Calculated properties

At the r²SCAN level, Cr2SiO5 (I4_1/amd, No. 141) shows a magnetization M of 0.00 μB per atom.

At the r²SCAN level, the (101) facet of ScAsS (P4/nmm, No. 129) shows a workfunction of 5.20 eV.

At the a learned potential level, TaMoB2 (tantalum molybdenum boride) (Amm2, No. 38) (pair: Mo Ta) shows a lowest two-atom swap energy from a machine-learned potential (MLIP-relaxed cells, no DFT relaxation) of 0.14 eV and a lowest alternative site-ordering energy with the crystal as zero, by MLIP on cells optimised with the MLIP and not DFT (smallest cells, or any cell when clearly below zero) of 3 meV/atom.

At the r2SCAN, for the best-conducting or the mean polarisation level, orthorhombic PtSi (Pnma) (remark: above a zero of ε1 at 1.29 eV that is too damped to count) shows a lowest plasmon energy for the most conductive or the average polarisation of 20.63 eV.

At the r²SCAN level, the (10-13) facet of Fe2Co3Ga intermetallic (P-3m1, No. 164) shows a surface formation energy of 2.50 J/m².

According to r²SCAN, CsPbLaF6 (cesium lead lanthanum fluoride) (Imm2, No. 44) has a magnetization M of 0.00 μB per atom.

According to r2SCAN+rVV10, Sc5SbTe5 (C2/m, No. 12) has a density ρ of 5.50 g/cm³, an E_compound − E_competing phases of 25 meV/atom, an atomization energy per atom of 4.68 eV/atom and a density of states at the Fermi level of 0.41 per eV per atom.

At the r2SCANh level, Li3Nb7O19 (P63/m) (remark: without LO-TO splitting) shows an ω_max(Γ) of 995 cm⁻¹.

According to r2SCAN+rVV10, for the best-conducting or the mean polarisation, CaLa2Sb2 (calcium lanthanum antimonide) (P4/mbm, No. 127) (remark: above a zero of ε1 at 0.35 eV that is too damped to count) has a lowest plasmon energy for the most conductive or the average polarisation of 13.12 eV.

At the r2SCAN, averaged at 300 K, over all directions level, BaWN3 (barium tungsten nitride) (P2_1/c, No. 14) shows a direction-averaged hole mass of 1.33 mₑ.

According to r2SCAN+rVV10, the (001) surface of BaSrCaWO6 (Cm) has a surface formation energy of 1.32 J/m².

According to Meep, on r2SCAN, Cu5Zn2Si (copper zinc silicide) (I4/mmm, No. 139) has an extinction ratio of the wire grid at 365 nm of 24.6 dB and a WGP transmission T (λ = 365 nm) of 66 %.